Computed values

r2SCAN+rVV10 predicts that the band of the Si-O stretch of OH bonded to Si (mixed with the motion of the slab's own bonds; bend of OH bonded to Ge; 6 modes per cell) at the reacting site before the step Ge-O-H* + HfCl4 → Ge-O-HfCl3* + HCl (earlier: GeCl4 binds at O-H and loses Cl as HCl, then H2O replaces the grafted group's Cl with OH, releasing HCl (three times)) on OH-terminated α-cristobalite SiO2(101) with 4.9 single Si-OH groups per nm² (cell area 1.6 nm²) has a mean length of the stretching bonds of 1.628 Å, a Cartesian force constant between the bond's two atoms (along the bond) of 26.4 eV/Å² and a share of the named motion in the band of 60 %. DFT (PBEsol) predicts that the band of the symmetric C-H stretch of CH3 bonded to O (3 modes per cell) at the reacting site after the step Si-H* + Hf(OMe)4 → Si-Hf(OMe)3* + MeOH on Si(100)-(2×1)-H phase with all dimers doubly occupied as H–Si–Si–H (cell area 1.2 nm²) (remark: the product may have lower forms) has a mean length of the stretching bonds of 1.106 Å. rev-vdW-DF2 predicts that the band of the Al-C stretch of CH3 bonded to Al (one mode per cell) at the reacting site before the step AlMe2* → AlMe* + Me* (earlier: AlMe3 monomer dissociates at its bond to Me) on uncovered amorphous InGaZnO4 (cell area 1.2 nm²) (remark: one small patch, and a learned potential made the glass) has a mean length of the stretching bonds of 2.001 Å. r2SCAN+rVV10 predicts that the band of the O-H stretch of OH bonded to two Hf (the lower in wavenumber of 2 such; one mode per cell) at the reacting site after the step O-H* + O-MoO2Cl* → (O)2MoO2* + HCl (earlier: MoO2Cl2 binds at O-H and loses Cl as HCl) on hydroxylated monoclinic HfO2(001), with 7.6 bridging OH per nm² (1.1 nm² cell) (remark: the product may have lower forms) has a mean length of the stretching bonds of 0.961 Å and a Cartesian force constant between the bond's two atoms (along the bond) of 49.3 eV/Å².